Calculated properties

Formula & Space group & Theory & Result \\
\hline
GdRuC$_{2}$ & Cmcm, #63 & r2SCAN & formation enthalpy -0.27 eV per atom \\
Ni3Cu2Al2 & C2/m & r2SCAN & B$_{0}$ 172 GPa \\
C$_{18}$H$_{14}$F$_{4}$I$_{2}$N$_{4}$ & C2/m, #12 & r²SCAN+rVV10 & effective mass of electrons 14.00 mₑ \\
Ta$_{5}$FeRu$_{6}$ & Immm, #71 & r2SCAN & nearest-neighbour bond length d(Ta–Ru) 2.62 Å; nearest-neighbour bond length d(Fe–Ru) 2.79 Å \\
BaGa$_{3}$ & P6$_{3}$/mmc, #194 & r2SCAN & elastic constant C$_{11}$ 52.4 GPa; elastic constant C$_{12}$ 35.8 GPa; elastic constant C$_{13}$ 23.8 GPa; elastic constant C$_{33}$ 70.0 GPa; elastic constant C$_{44}$ 18.9 GPa \\
Y4Rh3Au & P4/mmm & r2SCAN & nearest-neighbour bond length d(Y–Rh) 2.97 Å; nearest-neighbour bond length d(Y–Au) 3.02 Å \\
Ca$_{2}$PtN$_{2}$ & I4/mmm, #139 & r2SCAN & unsigned on-site spin magnetic moment (Pt, w/ SOC) 0.49 μB; unsigned on-site spin magnetic moment (N, w/ SOC) 0.37 μB \\
PdBr$_{2}$ & C2/c, #15 & r²SCAN+rVV10 & ⟨q$_{Bader}$⟩(Pd) 0.47 e; ⟨q$_{Bader}$⟩(Br) -0.24 e \\
ZrIr$_{5}$Al$_{4}$ & P4/mmm, #123 & r2SCAN & B$_{0}$ 243 GPa \\
La2RhAu3 & Pmm2 & r2SCAN & ε′(633 nm) 0.42; dielectric loss factor ε″ at 633 nm wavelength 16 \\
CoH$_{10}$As$_{4}$O$_{16}$ & P$\bar{1}$, #2 & HSE06 & size of the largest magnetic moment inside any cobalt atomic sphere 2.63 μB \\
Sc$_{3}$Mn$_{2}$RhGe$_{3}$ & Amm2, #38 & r2SCAN & electron occupation of the 4s subshell per germanium atom 1.4; band center ε_4s − E$_{F}$ of occupied Ge states -9.30 eV; electron occupation of the 4p subshell per germanium atom 3.4; band center ε_4p − E$_{F}$ of occupied Ge states -3.09 eV \\